DFT results

Calculations on a pair made of Si-site Ga and Si-site Al in alpha-quartz silica (lowest-energy structure taken separately for each charge) with HSE06 (remark: the pair may not be bound; not checked against measurements) yield a lowest principal value of the elastic dipole tensor for q = -2, EF = E_VBM (positive = expansive) of 0.9 eV, an intermediate principal double-force moment of the defect (elastic dipole, positive = expansive), charge -2, Fermi level at the top of the valence band of 2.6 eV and a largest elastic dipole eigenvalue at charge -2, Fermi energy at the valence-band maximum (positive if the lattice expands) of 5.8 eV.
Calculations on a pair made of a P-on-In antisite and In-site Cd in InP (indium phosphide) (lowest-energy structure taken separately for each charge) with HSE06 yield a lowest principal elastic dipole moment at charge 0 (positive sign: defect expands the lattice) of -8.2 eV, an intermediate eigenvalue of the elastic dipole tensor in charge state 0 (positive for lattice expansion) of -7.4 eV and a largest eigenvalue of the defect force-dipole tensor at charge 0 (positive when the defect expands the lattice) of 0.6 eV.
Calculations on a pair made of Al-site Y and Al-site Hf in alpha-alumina (R-3c) (lowest-energy structure taken separately for each charge) with r2SCAN (remark: not checked against measurements) yield a lowest principal value of the elastic dipole tensor for q = +1, EF = E_VBM (positive = expansive) of 31.7 eV, an intermediate principal double-force moment of the defect (elastic dipole, positive = expansive), charge +1, Fermi level at the top of the valence band of 39.8 eV and a largest elastic dipole eigenvalue at charge +1, Fermi energy at the valence-band maximum (positive if the lattice expands) of 39.8 eV.
Calculations on Co on Y's site in cubic Y2O3 (Ia-3) (in its lowest form at each charge) with DD-r2SCAN (remark: the supercell may bias an open shell's anisotropy; not checked against measurements) yield a lowest principal value of the elastic dipole tensor for q = -1, EF = E_VBM (positive = expansive) of -7.0 eV, an intermediate principal double-force moment of the defect (elastic dipole, positive = expansive), charge -1, Fermi level at the top of the valence band of -7.0 eV and a largest elastic dipole eigenvalue at charge -1, Fermi energy at the valence-band maximum (positive if the lattice expands) of -3.1 eV.
Calculations on a pair made of Ga-site Si and As-site N in GaAs (gallium arsenide) (lowest-energy structure taken separately for each charge) with DD-r2SCAN (remark: the pair may not be bound) yield a lowest principal value of the elastic dipole tensor for q = +1, EF = E_VBM (positive = expansive) of -15.8 eV, an intermediate principal double-force moment of the defect (elastic dipole, positive = expansive), charge +1, Fermi level at the top of the valence band of -14.0 eV and a largest elastic dipole eigenvalue at charge +1, Fermi energy at the valence-band maximum (positive if the lattice expands) of -14.0 eV.
Calculations on a pair made of Hf-site Ti and Hf-site Si in monoclinic hafnium oxide (lowest-energy structure taken separately for each charge) with HSE06 (remark: not checked against measurements) yield a lowest principal elastic dipole moment at charge 0 (positive sign: defect expands the lattice) of -22.9 eV, an intermediate eigenvalue of the elastic dipole tensor in charge state 0 (positive for lattice expansion) of -3.6 eV and a largest eigenvalue of the defect force-dipole tensor at charge 0 (positive when the defect expands the lattice) of 0.3 eV.
With DD-r2SCAN, we obtain for a pair made of the Zn self-interstitial and Zn-site Cu in ZnO (zinc oxide) (lowest-energy structure taken separately for each charge) (remark: not checked against measurements) a lowest principal value of the elastic dipole tensor for q = +1, EF = E_VBM (positive = expansive) of 13.6 eV, an intermediate principal double-force moment of the defect (elastic dipole, positive = expansive), charge +1, Fermi level at the top of the valence band of 14.0 eV and a largest elastic dipole eigenvalue at charge +1, Fermi energy at the valence-band maximum (positive if the lattice expands) of 18.0 eV.
With r2SCAN, we obtain for a pair made of a Si-on-C antisite and Si-site Al in 4H-silicon carbide (lowest-energy structure taken separately for each charge) (remark: the pair may not be bound; not checked against measurements) a lowest principal value of the elastic dipole tensor for q = -1, EF = E_VBM (positive = expansive) of 26.5 eV, an intermediate principal double-force moment of the defect (elastic dipole, positive = expansive), charge -1, Fermi level at the top of the valence band of 26.6 eV and a largest elastic dipole eigenvalue at charge -1, Fermi energy at the valence-band maximum (positive if the lattice expands) of 26.6 eV.